Calculations on Zn_Al in aluminium phosphide (AlP) in #119 (1-in-16 doping, with -2% equibiaxial strain parallel to (001)) with PBEsol yield an a of 3.790 angstrom, a unit cell dimension c of 5.590 angstrom, an average bond length at the dopant site (4 nearest neighbors) of 2.337 angstrom and an atomic volume change ΔΩ/Ω_0 of -0.080 %.
With revPBE, we obtain for the (100) surface plane of lithium iron arsenide (LiFeAs) in #129 (3.8-Å-thick slab) a magnetic moment per atom of 0.77 Bohr magnetons per atom.
With PW91, we obtain for the (001) surface of KI in Fm-3m (18.0 Å film) (remark: doubtful: it includes the strain energy of another functional's geometry) a specific surface energy of 0.08 J/m^2. When it is measured, the surface energy is 0.139 J/m² ((001) face, extrapolated to 0 K, cleavage or contact angle).
Calculations on the RbO(100) surface in #71 (12.5-Å-thick slab) with PBEsol yield a specific surface energy of 0.42 J/m^2.
With LDA, we obtain for a sheet of Nb3Cl8 in P-3m1 (1 layer) an E_vac − E_F of 4.87 eV.
Calculations on a (100) film of ZrTiO4 (about 10 Å thick, with Se for the outermost O) with HSE06 yield an ionisation energy of 7.72 eV.
With LDA, we obtain for the MnTiSb₂(11-20) surface in #164 (4.0-Å-thick slab) an E_vac − E_F of 5.12 eV.
With r2SCAN, we obtain for the (110) surface of MgTiAgTl in F-43m (9.6 Å film) an E_vac − E_F of 4.16 eV.